Computed values

Q: What does r2SCAN+D4 give for trigonal CO2 (P-3m1)?
A: The ρ is 1.16 g/cc.
Experimentally, CO2 (solid, Pa-3) has a density of 1.565 g/cm³ (193 K).

Q: What does r2SCAN meta-GGA give for monoclinic BaAuBO3 (C2/c)?
A: The ρ is 6.59 g/cc and the crystal binding energy relative to isolated atoms is 5.57 eV per atom.

Q: What does r2SCAN meta-GGA give for L12 Mn3Ir (Pm-3m)?
A: The ρ is 10.66 g/cc, the E_compound − E_competing phases is -57 meV per atom, the crystal binding energy relative to isolated atoms is 4.57 eV per atom and the D(E_F) is 0.37 per eV per atom.
In the lab, it shows a density of 11070 kg/m³ (L12 (AuCu3 type)).

Q: What does r2SCAN+rVV10 give for orthorhombic CuTe2Cl (Pcca)?
A: The ρ is 5.54 g/cc, the E_compound − E_competing phases is -47 meV per atom and the crystal binding energy relative to isolated atoms is 2.99 eV per atom.

Task: estimate the r2SCAN meta-GGA result for orthorhombic Lu3O4I (Cmcm).
Answer: ρ 8.88 g/cc, E_compound − E_competing phases 34 meV per atom and crystal binding energy relative to isolated atoms 6.67 eV per atom

Task: estimate the r2SCAN+U result for cubic Ba2CoTcO6 (Fm-3m).
Answer: ρ 6.67 g/cc

Task: estimate the r2SCAN+U result for Fe3VO6 (C2/m).
Answer: ρ 4.77 g/cc and E_compound − E_competing phases 38 meV per atom

Task: estimate the optB86b-vdW result for tetragonal CdThSnBr8 (I-4).
Answer: ρ 5.16 g/cc and E_compound − E_competing phases 64 meV per atom